Task: estimate the r²SCAN on HSE06 geometries result for a Hf vacancy (V$_{Hf}$) in monoclinic ordered Hf$_{0.5}$Zr$_{0.5}$O$_{2}$ in Pc (polar orthorhombic phase, Hf and Zr in alternate (001) planes, charge -1, spin 1/2, about C1 symmetry, nucleus: Zr with 7 O at 2.07 to 2.42 Å, 3.26 Å from the atom with the most spin) (remark: the state is in doubt; the isotropic part is numerically unsure by about 3 MHz; the isotropic part lacks core polarization; in a test radical the isotropic part was over 25% off the all-electron value).
Answer: isotropic ⁹¹Zr HFCC 3.69 MHz

Task: estimate the r²SCAN+rVV10 result for Ca in place of Hf paired with a vacancy of O at the 180° domain wall on (010) in polar orthorhombic (Pca21) Hf0.5Zr0.5O2 (with the tetragonal pattern reversed and the polar layers in register, which is locally Pbca, cations ordered in planes that alternate along c, charge 0, defect at (0, 0, 0) and (0.25, -0.25, 0.25) of the non-polar parent's cell, 3-fold O site, one defect per 53 Å² of wall) (remark: not checked against measurements).
Answer: defect–wall interaction energy, with attraction counted as positive 0.083 eV and unsigned energy difference of the defect between the two domains 0.000 eV